First-principles data

## an extra H atom in amorphous WSi2, in one cell, at the highest saddle of the easiest endless path, with nearby atoms W 1.81, W 1.82, W 1.86 Å away
r2SCAN meta-GGA results
remark: a learned potential made the glass
imaginary vibrational frequency of H in the fixed host (lowest of three modes): 379 cm⁻¹
H vibrational frequency (host atoms fixed, middle of three modes): 1491 cm-1
hydrogen vibrational wavenumber in the fixed host (highest of three modes): 1699 cm-1

## excess hydrogen atom in a-Ta$_{36}$Si$_{14}$N$_{50}$, in one cell, at the highest saddle of the easiest endless path, with nearby atoms N 1.24, N 1.44, Ta 2.02 Å away
r2SCAN meta-GGA results
remark: a learned potential made the glass
imaginary vibrational frequency of H in the fixed host (lowest of three modes): 1255 cm⁻¹
H vibrational frequency (host atoms fixed, middle of three modes): 1018 cm-1
hydrogen vibrational wavenumber in the fixed host (highest of three modes): 1514 cm-1

## excess hydrogen atom in a-Ta$_{2}$N, in one cell, at the highest saddle of the easiest endless path, with nearby atoms Ta 2.04, Ta 2.05, N 2.09, N 2.14, Ta 2.22, Ta 2.27, Ta 2.46 Å away
r2SCAN meta-GGA results
remark: a learned potential made the glass
imaginary vibrational frequency of H in the fixed host (lowest of three modes): 711 cm⁻¹
H vibrational frequency (host atoms fixed, middle of three modes): 838 cm-1
hydrogen vibrational wavenumber in the fixed host (highest of three modes): 1318 cm-1